Computed values

Formula, Symmetry, Case, Functional, Remark, Result
"zinc-blende ZnS(110), with one H2S for each top Zn, a third of them split into SH and H", -, "band of the antisymmetric Si-C stretch of CH3 bonded to Si (mixed with the rock of CH3 bonded to Si; one mode per cell) at the reacting site after the step S-H* + SiMe3(NMe2) → S-SiMe3* + HNMe2, 1.2 nm² cell", GGA-PBEsol, the product may have lower forms, harmonic wavenumber 690 cm-1
fluorinated m-HfO₂(-111) with 18.3 F/nm², -, "ligand transfer F* + HBr → Br* + HF, which hands Br to a top Hf atom (originally bonded to 5 F and 3 O), 1.31 nm² cell", r²SCAN+rVV10, "the saddle covers only part of the step; the starting site has a lower form; the surface is metastable, as it has a lower form", zero-point correction to the activation barrier (from the adsorbed state) 0.05 eV; zero-point correction to the transition-state energy (relative to the separated reactants) 0.10 eV
gaseous PbCl, -, name: lead monochloride, binary-encounter-Bethe (BEB) theory on G0W0 levels//ωB97X-D3(BJ), "not checked against measurements; too low, as an outer core shell is left out", total electron-impact ionization cross section at 50 eV 8.80 Å²; total electron-impact ionization cross section at 70 eV 8.57 Å²; total electron-impact ionization cross section at 100 eV 7.77 Å²; total electron-impact ionization cross section at 200 eV 5.59 Å²; total electron-impact ionization cross section at 500 eV 3.04 Å²; total electron-impact ionization cross section at 1000 eV 1.79 Å²
rhombohedral AlF₃, -, niobium dopant on an aluminum site, DD-RSH-CAM, less sure for a partly filled d or f shell; the host's gap may be too wide, transition level above valence band (-1/-2) 14.86 eV; transition level below conduction band (-1/-2) 0.66 eV
amorphous GeS2, -, "reaction Ge-S + NH3 → Ge-NH2 + H-S of one molecule with one Ge-S bond, at one 2.23 Å bond picked as typical, with the attacked Ge bonded to 4 S, and the leaving S to 2 Ge at an angle of 109° to the bond", PBE0-D3(BJ) on r²SCAN+rVV10 geometries, the same calculation in r2SCAN+rVV10 missed its lab check on reaction energies; a learned potential made the glass; other bonds change too, "reaction energy (from the free gas and the empty glass, negative if favourable) 0.52 eV"
polar Pca2₁ phase of ZrO₂ with 6.25 cat.% Pr and compensating vacancies on 1.56% of O sites, -, "stress-free, one quasi-random Zr30Pr2O63 cell, uniform polarization reversal with the polar and spacer layers swapping roles", r²SCAN, the same calculation in r2SCAN+rVV10 missed its lab check; real films switch at far lower fields, intrinsic coercive field from the path's steepest slope (forward) 7.7 MV/cm; intrinsic coercive field from the path's steepest slope (backward) 3.5 MV/cm
C on O's site near the interface of amorphous Al2O3 on amorphous InGaZn4O7, -, 1.9 Å into the amorphous InGaZn4O7 from interface 1, HISS, one site in one model; shallow levels aren't counted; includes a wider rearrangement of the stack, stable charge with the Fermi level at the VBM of amorphous InGaZn4O7 6 e; stable charge with the Fermi level at the CBM of amorphous InGaZn4O7 -2 e
self-trapped holes (a peroxide at charge +2) in amorphous In-Ga-Zn oxide (In:Ga:Zn = 2:1:3), -, -, HSE06 (relaxed in HSE06), "a learned potential made the glass; not checked against measurements, and a related check on crystals missed", standard deviation over sites at the top of the valence band of the transition level (+2/0) 0.19 eV; standard deviation over sites at the top of the valence band of the transition level (+2/+1) 0.29 eV
Al₂O₃ on (0001)-oriented GaN, -, O atom (bonded to 3 Al at 1.79 to 1.84 Å; 5.2 Å from the defect's centre; 3.1 Å into the amorphous Al2O3 from the interface at the Ga face (0001) of GaN) at an O vacancy (charge +2; 1.1 Å into the amorphous Al2O3 from the interface at the Ga face (0001) of GaN) in a stack, PBEsol ΔSCF on HSE06 geometries, atoms' shifts narrowly missed their lab check; one small model of the interface; the glass has partly ordered; includes a wider rearrangement of the stack, core-level O 1s binding-energy shift (relative to the mean line inside the amorphous Al2O3 without the defect) 0.51 eV; initial-state part of the O 1s shift (relative to the mean line inside the amorphous Al2O3 without the defect) 0.71 eV; final-state (screening) part of the O 1s shift (relative to the mean line inside the amorphous Al2O3 without the defect) -0.20 eV
Ir(100) with adsorbed CHCH₂CO, -, -, RPBE//rev-vdW-DF2, the same calculation in rev-vdW-DF2 missed its lab check, "formation energy (against CH4(g), H2O(g) and H2(g)) 3.74 eV"
a-InGaZnO₄ at a low density of 5.24 g/cm³, -, "O atom (bonded to 2 Ga and 1 Zn; 2.44 Å from the defect) at an O vacancy with one H 2.5 Å away (charge -1; as H on metal; the missing O was bonded to 2 In and 2 Zn; the metals nearest to the vacant site are In at 1.7 Å, Zn at 1.8 Å, In at 2.1 Å, Zn at 2.3 Å and Ga at 3.4 Å)", r²SCAN, "not checked against measurements; a learned potential made the glass; it may ionize in a larger cell; metals trap two of the electrons, and in HSE06 such forms are almost never as stable as charge +1; without the cell's charged background, about 0.2 eV higher per unit of positive charge; with the core hole its sign may differ", initial-state O 1s binding-energy shift (relative to its element's mean in the defect-free film) -0.05 eV; initial-state O 1s binding-energy shift (relative to the same atom without the defect) -0.08 eV
beta-Si₃N₄, -, "pair made of a boron dopant on a silicon site and a germanium dopant on a silicon site, charge 0, spin 1/2, about Cs symmetry, nucleus: N with 3 Si at 1.74 to 1.75 Å, 2.81 Å from the atom with the most spin, mean of 2 alike", HSE, -, principal ¹⁴N hyperfine value (smallest in size) 1.07 MHz; principal ¹⁴N hyperfine value (middle in size) 1.08 MHz; principal ¹⁴N hyperfine value (largest in size) 15.1 MHz; core-polarization part of the isotropic ¹⁴N hyperfine coupling -4.50 MHz
hydroxylated α-cristobalite SiO₂(101) with 4.9 single silanols per nm², -, "etch step (*O)3Si(OH) + HF(g) + NH3(g) → (*O)2SiF(OH) + *OH + NH3(g) (HF breaking the Si-O back bond, with NH3 as the proton's relay), 1.63 nm² cell", RPBE//r²SCAN+rVV10, r2SCAN+rVV10 missed its lab check on barriers; a barrierless path may exist; a higher saddle may lie on the way; the product is barely a minimum; the saddle covers only a later part of the step; the saddle covers only part of the step, reverse barrier (from the adsorbed products) 0.01 eV
CuAu-type In₀.₅Ga₀.₅As, -, "pair made of a carbon dopant on an arsenic site and a tin dopant on an indium site, In and Ga in alternate (001) planes (the real alloy is mostly random), charge 0", r²SCAN, such values missed their lab check; one k-point can split like atoms by about 0.3 eV, initial-state As 3d binding-energy shift from the perfect crystal (one atom 3.2 Å from the defect's centre) 0.28 eV; initial-state As 3d binding-energy shift from the perfect crystal (mean over 2 atoms 3.3 Å from the defect's centre) 0.28 eV; initial-state As 3d binding-energy shift from the perfect crystal (mean over 2 atoms 4.1 Å from the defect's centre) -0.06 eV; initial-state As 3d binding-energy shift from the perfect crystal (mean over 2 atoms 4.2 Å from the defect's centre) -0.08 eV; initial-state As 3d binding-energy shift from the perfect crystal (mean over 2 atoms 4.9 Å from the defect's centre) -0.07 eV; initial-state As 3d binding-energy shift from the perfect crystal (one atom 5.0 Å from the defect's centre) -0.05 eV
amorphous In-Ga oxide (In:Ga = 1:2), -, "O atom (bonded to 3 Ga; 2.99 Å from the defect) at an O vacancy with one H 4.3 Å away (charge +1; as H on metal; the missing O was bonded to 1 In and 2 Ga; the metals nearest to the vacant site are Ga at 1.9 Å, In at 2.0 Å, Ga at 2.3 Å, In at 2.9 Å and Ga at 3.5 Å)", HSE06 on r²SCAN geometries, such values missed their lab check; a learned potential made the glass, quadrupole coupling C_Q of ¹⁷O 5.25 MHz
bare Ge(001)-2×1 surface, -, "reaction SiH2I2(g) → SiH2I* + I* (dissociative adsorption; the two halves go to facing atoms of two dimer rows) at whichever two nearby dimer atoms give the lowest path (bare Ge and bare Ge), 2.56 nm² cell", HSE06-D3(BJ)//r²SCAN+rVV10, not checked against measurements, "adsorption energy before reaction (negative if bound) -1.02 eV; reaction energy (from the separated reactants to the product) -2.27 eV; reaction energy (from the separated reactants to the product, at the best site found) -2.61 eV"
aqueous Si-N bond cleavage of SiF₂-NH in the SiF₂NH(SiH₂NH) ring (silicon nitride cluster model) by HF with H₃O⁺, -, "3 further explicit waters, etchant at 1 mol/L, its parts already together, associative path", LC-ωPBE-D3(BJ)/SMD//B3LYP-D4, this method missed its lab check, "Gibbs energy of the reactant complex relative to the separated reactants (25 °C) 29.8 kJ/mol; Gibbs energy of the first intermediate relative to the separated reactants (adduct, 25 °C) -80.7 kJ/mol; Gibbs energy of the second intermediate relative to the separated reactants (adduct, 25 °C) -79.2 kJ/mol; Gibbs energy of the product complex relative to the separated reactants (25 °C) -138.8 kJ/mol"
a-InZnO (In:Zn = 1:5), -, "H atom (neighbours Zn at 1.69 Å (which has 3 O), Zn at 1.76 Å (4 O); nearest O at 2.41 and 2.55 Å) at an O vacancy with one H 2.7 Å away (charge 0; as H on metal; the missing O was bonded to 1 In and 2 Zn; the metals nearest to the vacant site are In at 1.7 Å, Zn at 2.2 Å, Zn at 2.5 Å, Zn at 2.6 Å and Zn at 3.1 Å)", r²SCAN, not checked against measurements; a learned potential made the glass; this form is never the stable one in HSE06, isotropic ¹H hyperfine coupling 78.2 MHz; principal ¹H hyperfine value (smallest in size) 76.7 MHz; principal ¹H hyperfine value (middle in size) 77.0 MHz; principal ¹H hyperfine value (largest in size) 80.7 MHz
Mg substituting for Al at the Σ5 (310)[001] symmetric tilt grain boundary in θ-CuAl2, -, 1.1 solute atoms per nm², r²SCAN, may include another fault beside the boundary, "shortest Mg-Al distance 2.76 Å; shortest Mg-Cu distance 2.89 Å; Bader charge of the Mg solute 1.57 e; expansion normal to the boundary, relative to the clean one 0.02 Å"
"stepped (0001) surface of 4H-SiC (bilayer step height), all other surface sites capped by H", -, "reaction SiH3* + H* → SiH2* + H2(g) (elimination from an adsorbed fragment; the group's H leaves with the other site's H) at an atom of a step's edge and a top atom bonded to it (C-SiH3 and Si-H), 2.62 nm² cell", HSE06-D3(BJ)//r²SCAN+rVV10, not checked against measurements, "reaction energy (to the separated products) 1.93 eV; reaction energy (to the adsorbed products, before desorption) 1.87 eV; desorption energy of the gaseous product 0.06 eV"
trigonal Ni-Al compound Ni₂Al₃, P-3m1, "D513 structure, in shear on (0001) along [-12-10], other stresses relaxed", r²SCAN, "the indices depend on the axes' setting, which may be turned 180° about c from the usual one", stiffness of the softest long-wavelength acoustic wave (at 17.5% shear strain) 34.2 GPa
interstitial H near the interface of SiO2 on relaxed Si0.25Ge0.75(001), -, "1.2 Å into the amorphous SiO2 from interface 2, bonded to 1 Ge at charge +1, bonded to 1 Si at charge -1, Fermi level at the VBM of Si0.25Ge0.75, against H2 molecules", HSE, one site in one model; its rebonding leaves an atom further out short of a bond; its depth differs with its charge; not checked against measurements, formation energy (charge -1) 1.41 eV
"WO₂Cl₂* → WOCl₂* + O* on Cl-precovered, Si-terminated tetragonal WSi₂(112) (8.0 Cl/nm²)", -, 1.24 nm² cell, harmonic transition-state theory on optB88-vdW//rev-vdW-DF2, "the same calculation in rev-vdW-DF2 missed its lab check on clean surfaces' barriers; the surface itself rearranges; the layer rearranges into a higher form than its reference, and a lower one may exist; an adsorbed state may be short-lived; the layer has a lower arrangement that the search missed; may include a further rebuilding of the surface; may be too fast, as any rise to the separated fragments isn't counted", log10 of the forward rate constant in s⁻¹ (200 °C) 5.0; log10 of the forward rate constant in s⁻¹ (300 °C) 6.4; log10 of the forward rate constant in s⁻¹ (400 °C) 7.4
t-phase ZrO₂ (space group P42/nmc) with 3.12 cation% Si and 3.12 cation% Ti, -, "stress-free, one quasi-random Zr30SiTiO64 cell", DFT-LDA, the same calculation in r2SCAN+rVV10 missed its lab check, mean static permittivity (at fixed strain) 38.0; lowest principal static permittivity (at fixed strain) 23.8; middle principal static permittivity (at fixed strain) 43.0; highest principal static permittivity (at fixed strain) 47.3
gas-phase dissociative ionization e⁻ + Fe(CO)4(NMe3) → Fe(CO)4⁺ + NMe3 + 2 e⁻, -, -, B2GP-PLYP-D3(BJ)//ωB97X-D3(BJ), not checked against measurements; the double hybrid and the other functionals disagree; a ground state's spin is unsure, thermochemical threshold energy at 0 K 10.06 eV
a-InZnO (In:Zn = 2:1), -, "In atom (bonded to 6 O; 3.69 Å from the defect) at interstitial H (charge -1; as H on metal; nearest metals Zn at 1.9 Å, In at 2.0 Å, Zn at 2.1 Å, Zn at 2.8 Å and In at 3.3 Å)", HSE06 on r²SCAN geometries, "such values missed their lab check, which had only other elements; a learned potential made the glass; usually not the lowest form at this charge", quadrupole coupling C_Q of ¹¹⁵In -167 MHz
bismuth interstitial in amorphous WSi₂, -, "relaxed from the largest voids, mean over sites", RPBE on r²SCAN geometries, not checked against measurements; a learned potential made the glass, solution energy (against bulk Bi) 2.50 eV
pristine AlN(10-10), -, "C atom (bonded to 2 C and F) of intact adsorbed hexafluorobutadiene, coverage 1.08 per nm²", r²SCAN ΔSCF on r²SCAN+rVV10 geometries, "its lab check passed, but had no case like this; at best metastable, as a reacted form is lower; less sure, as electrons probably drifted into a level that the hole pulls down", "core-level C 1s binding energy (from the vacuum level of the adsorbate-free surface, calibrated to one measured line) 292.23 eV"
reaction Zr(CH3)2Cp2(g) + Si2H6(g) → ZrSi2(s) + CpH(g) + 7/2 C2H4(g) + H2(g), -, -, rev-vdW-DF2, "this method missed its lab check, putting depositions too far uphill", electronic reaction energy 0.80 eV; reaction free energy with each gas at 1 bar (200 °C) -1.38 eV; reaction free energy with each gas at 1 bar (300 °C) -1.85 eV; reaction free energy with each gas at 1 bar (400 °C) -2.31 eV
superlattice of alternating (001) layers of perovskite SrTiO₃ and SrHfO₃, -, "2 and 2 cation planes in turn, stress-free, space group Pmc21", DD-PBE0 on r²SCAN+rVV10 geometries, not checked against measurements, calculated band gap 4.48 eV
bare Ru(0001), -, "band of the W-C stretch of C bonded to O, two Ru and W (mixed with the W-C stretch of C bonded to O and W; one mode per cell) at the reacting site after the step W(CO)5* → W(CO)4* + CO* (earlier: W(CO)6 dissociates at its bond to CO), 1.0 nm² cell", rev-vdW-DF2, such values missed their lab check in r2SCAN+rVV10; the product may have lower forms, harmonic wavenumber 438 cm-1
bare C54-TiSi2(001), -, "F atom (in F4Ta; bonded to Ta; one of 2 alike) of reacted TaF5 (split into F4Ta (on Si and Ti) and F (on Ti)), coverage 0.64 per nm²", r²SCAN on r²SCAN+rVV10 geometries, "the thin slab distorts; the surface is metastable, as it has a lower form; other products may be lower", "Bader charge of F (ground state) -0.65 e; Bader charge of F (with the core hole, counting its charge) 0.02 e; adsorbate's gain of Bader electrons with the core hole (which overstates the charge transfer) 0.75; range of the initial-state F 1s shifts over the like atoms (highest less lowest) 0.08 eV"